First-principles data

formula & space group & case & functional & remark & result \\
\hline
CsCl-type GaRh & - & (110)-oriented surface, 8.5 Å film & GAM & - & density of states within about 0.2 eV of the Fermi energy 0.411 states/eV per atom \\
PdCo$_{4}$Hf$_{5}$ & P4/mmm & (101)-oriented surface, 9.2 Å film & LDA & - & density of states within about 0.2 eV of the Fermi energy 1.168 states/eV per atom; spin polarization near E$_{F}$ -8.34 %; largest local spin magnetic moment μ$_{spin}$ 0.535 μ_B \\
La4Bi2AsN2 & C2/m & (010) surface, 6.2 Å film & HSE06 & - & density of states within about 0.2 eV of the Fermi energy 0.188 states/eV per atom \\
In$_{2}$Co & Fddd & (100)-oriented surface, 5.2 Å film & HISS & - & density of states within about 0.2 eV of the Fermi energy 0.319 states/eV per atom; spin polarization near E$_{F}$ 19.07 %; largest local spin magnetic moment μ$_{spin}$ 1.905 μ_B \\
Ba2Cu3Se2O2 & I4/mmm & (100) surface, 4.0 Å film & r²SCAN & doubtful & density of states within about 0.2 eV of the Fermi energy 0.426 states/eV per atom \\
GaIn$_{2}$Te$_{2}$Se & I4mm & (100)-oriented surface, 4.2 Å film & LDA & - & density of states within about 0.2 eV of the Fermi energy 0.461 states/eV per atom \\
Sn$_{2}$IrLa$_{6}$ & P$\bar{6}$2m & - & HSE06 & - & density of states within about 0.2 eV of the Fermi energy 1.035 states/eV per atom \\
Zn$_{3}$Pd & I4/mmm & (100)-oriented surface, 9.2 Å film & GGA-PBEsol & - & density of states within about 0.2 eV of the Fermi energy 0.317 states/eV per atom \\
Sr2Pd4As3 & I-4m2 & (100) surface, 8.5 Å film & SCAN+rVV10 & doubtful & density of states within about 0.2 eV of the Fermi energy 0.464 states/eV per atom \\
CrGe$_{2}$ & Pnma & (001)-oriented surface, 4.1 Å film & HSE06 & - & density of states within about 0.2 eV of the Fermi energy 0.482 states/eV per atom; spin polarization near E$_{F}$ -6.65 %; largest local spin magnetic moment μ$_{spin}$ 3.523 μ_B \\
Pt2PdIn4 & R-3m & - & r2SCAN+rVV10 & - & density of states within about 0.2 eV of the Fermi energy 0.425 states/eV per atom \\
AlAg$_{6}$ & - & (101) thin film, about 9 Å thick ({771} on the underlying cubic axes), with Cu for the outermost Ag & GGA-PBEsol & doubtful & density of states within about 0.2 eV of the Fermi energy 0.302 states/eV per atom \\
Nb$_{2}$Ta$_{6}$Ti & P$\bar{3}$m1 & (0001)-oriented surface, 17.0 Å film & HSE06 & - & density of states within about 0.2 eV of the Fermi energy 1.155 states/eV per atom \\
RuMo$_{2}$TiN$_{4}$ & P$\bar{3}$m1 & (11$\bar{2}$0)-oriented surface, 5.7 Å film & GGA-PBEsol & - & density of states within about 0.2 eV of the Fermi energy 0.630 states/eV per atom \\
Mn$_{2}$YGeSi & I4mm & - & HSE06 & - & density of states within about 0.2 eV of the Fermi energy 0.307 states/eV per atom; spin polarization near E$_{F}$ -7.43 %; largest local spin magnetic moment μ$_{spin}$ 3.538 μ_B \\
Ru$_{5}$NbTi$_{4}$ & P4/mmm & (110)-oriented surface, 8.7 Å film & r²SCAN & - & density of states within about 0.2 eV of the Fermi energy 0.655 states/eV per atom \\
Ag$_{2}$Sr$_{2}$Ge & C2/c & - & GGA-PBEsol & - & density of states within about 0.2 eV of the Fermi energy 0.261 states/eV per atom; VRH shear modulus G 19.49 GPa; modulus of elasticity (Hill average) 51.43 GPa; Poisson's ratio (Voigt–Reuss–Hill average) 0.320; longitudinal acoustic velocity (polycrystalline average) 3.452 km/s; polycrystalline transverse sound velocity 1.778 km/s \\
ScNbGe & - & (001) film, about 7 Å thick (on the ordered crystal's own axes) & GGA-PBEsol & - & density of states within about 0.2 eV of the Fermi energy 0.949 states/eV per atom \\
NiPt$_{2}$Co & R$\bar{3}$m & (11$\bar{2}$0)-oriented surface, 8.0 Å film & GGA-PBEsol & - & density of states within about 0.2 eV of the Fermi energy 1.318 states/eV per atom; spin polarization near E$_{F}$ -58.35 %; largest local spin magnetic moment μ$_{spin}$ 2.095 μ_B \\
Ti4GeSi & P4/mcc & (101) surface, 7.7 Å film & r²SCAN & - & density of states within about 0.2 eV of the Fermi energy 0.819 states/eV per atom \\
AgIrZrSc & F$\bar{4}$3m & (110)-oriented surface, 4.7 Å film & GGA-PBEsol & - & density of states within about 0.2 eV of the Fermi energy 0.979 states/eV per atom \\
CuHfSc & P4/nmm & (100)-oriented surface, 6.3 Å film & r²SCAN & - & density of states within about 0.2 eV of the Fermi energy 1.177 states/eV per atom \\
Ga$_{2}$Mo$_{2}$Ti & P4/mbm & - & GGA-PBEsol & - & density of states within about 0.2 eV of the Fermi energy 0.402 states/eV per atom \\
Sc5MoN6 & C2/m & (010) surface, 9.3 Å film & rev-vdW-DF2 & - & density of states within about 0.2 eV of the Fermi energy 0.523 states/eV per atom \\
Cu$_{4}$Ag$_{2}$Ni & I4mm & (100)-oriented surface, 6.9 Å film & r2SCAN+rVV10 & - & density of states within about 0.2 eV of the Fermi energy 0.429 states/eV per atom \\
MnBSi & P2$_{1}$/m & - & mBEEF & - & density of states within about 0.2 eV of the Fermi energy 0.153 states/eV per atom \\
Cu$_{4}$Ca$_{2}$SiGe & P$\bar{3}$m1 & (10$\bar{1}$0)-oriented surface, 3.5 Å film & PBEsol+D3 & - & density of states within about 0.2 eV of the Fermi energy 0.445 states/eV per atom \\
PtGaAl4 & I41/amd & (110) surface, 8.4 Å film & LDA & doubtful & density of states within about 0.2 eV of the Fermi energy 0.387 states/eV per atom \\
ZrTiZnGa & I-4m2 & (100) surface, 4.1 Å film & HSE06 & - & density of states within about 0.2 eV of the Fermi energy 1.110 states/eV per atom \\
Hf$_{2}$As & P$\bar{6}$2m & - & HSE12 & - & density of states within about 0.2 eV of the Fermi energy 0.464 states/eV per atom \\
GaTi$_{3}$ & Pmmn & (100)-oriented surface, 6.9 Å film & HSE06 & - & density of states within about 0.2 eV of the Fermi energy 0.890 states/eV per atom \\
Mg3HfPd4 & P4/mmm & (110) surface, 9.2 Å film & r²SCAN & - & density of states within about 0.2 eV of the Fermi energy 0.467 states/eV per atom \\